tetragonal Y<sub>5</sub>Si<sub>3</sub> (I4/mcm) | r2SCAN meta-GGA | resistivity–mean free path product along the worst axis 41.1 ×10⁻¹⁶ Ω m² | transport spin polarization 9 %
WFe3Al2 (P4/mmm) | r2SCAN meta-GGA | resistivity–mean free path product along the worst axis 35.7 ×10⁻¹⁶ Ω m²
monoclinic NiMnSb<sub>6</sub> (C2/m) | r2SCAN meta-GGA | resistivity–mean free path product along the worst axis 27.6 ×10⁻¹⁶ Ω m²
tetragonal CoCa<sub>2</sub>C (I-42d) | r2SCAN meta-GGA | resistivity–mean free path product along the worst axis 362 ×10⁻¹⁶ Ω m²
orthorhombic AlZn<sub>2</sub>PtLa (Imm2) | r2SCAN meta-GGA | resistivity–mean free path product along the worst axis 17.7 ×10⁻¹⁶ Ω m²
orthorhombic In<sub>5</sub>La<sub>3</sub> (Cmcm) | r2SCAN meta-GGA | resistivity–mean free path product along the worst axis 43.7 ×10⁻¹⁶ Ω m²
orthorhombic CoZrHf (Fmmm) | r2SCAN meta-GGA | resistivity–mean free path product along the worst axis 21.2 ×10⁻¹⁶ Ω m²
trigonal AlAu<sub>6</sub>Y<sub>2</sub> (P-3m1) | r2SCAN meta-GGA | resistivity–mean free path product along the worst axis 16.0 ×10⁻¹⁶ Ω m²
triclinic Sn<sub>2</sub>FeY (P-1) | r2SCAN meta-GGA | resistivity–mean free path product along the worst axis 92.4 ×10⁻¹⁶ Ω m²
tetragonal VTaGe (P4/nmm) | r2SCAN meta-GGA | resistivity–mean free path product along the worst axis 17.8 ×10⁻¹⁶ Ω m²
Ca2Rh4ZnAs3 (P-4m2) | r2SCAN meta-GGA | resistivity–mean free path product along the worst axis 20.0 ×10⁻¹⁶ Ω m²
tetragonal Al<sub>2</sub>AgIr<sub>2</sub>CoTi<sub>2</sub> (P-4m2) | r2SCAN meta-GGA | resistivity–mean free path product along the worst axis 15.5 ×10⁻¹⁶ Ω m²
orthorhombic CuCoLa<sub>2</sub>Ge<sub>4</sub> (Amm2) | r2SCAN meta-GGA | resistivity–mean free path product along the worst axis 46.5 ×10⁻¹⁶ Ω m²
monoclinic MgLa<sub>2</sub>Ge<sub>6</sub> (C2/m) | r2SCAN meta-GGA | resistivity–mean free path product along the worst axis 80.4 ×10⁻¹⁶ Ω m²
tetragonal GaRh<sub>4</sub>MgSc<sub>2</sub> (P4/mmm) | r2SCAN meta-GGA | resistivity–mean free path product along the worst axis 16.0 ×10⁻¹⁶ Ω m²
tetragonal In<sub>12</sub>YCa<sub>3</sub> (P4/mmm) | r2SCAN meta-GGA | resistivity–mean free path product along the worst axis 14.2 ×10⁻¹⁶ Ω m²
monoclinic Ga<sub>2</sub>PtSr<sub>8</sub> (C2/m) | r2SCAN+rVV10 | resistivity–mean free path product along the worst axis 66.2 ×10⁻¹⁶ Ω m² | transport spin polarization -16 %
trigonal V<sub>2</sub>InCl<sub>6</sub> (P-31m) | r2SCAN+U+rVV10 | resistivity–mean free path product along the worst axis 468 ×10⁻¹⁶ Ω m² | transport spin polarization 29 %
tetragonal SnAu<sub>4</sub>Mg<sub>5</sub> (P4/mmm) | r2SCAN meta-GGA | resistivity–mean free path product along the worst axis 12.8 ×10⁻¹⁶ Ω m²
orthorhombic Pd<sub>3</sub>SrSi<sub>2</sub> (Imma) | r2SCAN meta-GGA | resistivity–mean free path product along the worst axis 23.4 ×10⁻¹⁶ Ω m²
hexagonal ZnSrSi (P6<sub>3</sub>/mmc) | r2SCAN meta-GGA | resistivity–mean free path product along the worst axis 182 ×10⁻¹⁶ Ω m²
Ti3Ru2Au (P4/mmm) | r2SCAN meta-GGA | resistivity–mean free path product along the worst axis 16.0 ×10⁻¹⁶ Ω m²
tetragonal Pd<sub>3</sub>RhLa<sub>2</sub>Si<sub>4</sub> (P-4m2) | r2SCAN meta-GGA | resistivity–mean free path product along the worst axis 70.5 ×10⁻¹⁶ Ω m²
orthorhombic In<sub>4</sub>Pt<sub>4</sub>La<sub>3</sub> (Immm) | r2SCAN meta-GGA | resistivity–mean free path product along the worst axis 30.9 ×10⁻¹⁶ Ω m²
ScTi2NbN4 (P2/m) | r2SCAN meta-GGA | resistivity–mean free path product along the worst axis 10.7 ×10⁻¹⁶ Ω m²
YPd2Bi (Pmmn) | r2SCAN meta-GGA | resistivity–mean free path product along the worst axis 64.4 ×10⁻¹⁶ Ω m²
Hf6NiTe2 (P-62m) | r2SCAN meta-GGA | resistivity–mean free path product along the worst axis 197 ×10⁻¹⁶ Ω m²
Er2Ni12P7 (P-6) | r2SCAN meta-GGA | resistivity–mean free path product along the worst axis 59.8 ×10⁻¹⁶ Ω m²
ScMgZn2 (P63/mmc) | r2SCAN meta-GGA | resistivity–mean free path product along the worst axis 28.1 ×10⁻¹⁶ Ω m²
orthorhombic Sc<sub>5</sub>Sb<sub>4</sub>Se (Immm) | r2SCAN meta-GGA | resistivity–mean free path product along the worst axis 37.5 ×10⁻¹⁶ Ω m²
hexagonal Ta<sub>2</sub>BP (P6<sub>3</sub>/mmc) | r2SCAN meta-GGA | resistivity–mean free path product along the worst axis 26.9 ×10⁻¹⁶ Ω m²
tetragonal Ir<sub>4</sub>CaP<sub>3</sub> (P4/mmm) | r2SCAN meta-GGA | resistivity–mean free path product along the worst axis 30.3 ×10⁻¹⁶ Ω m²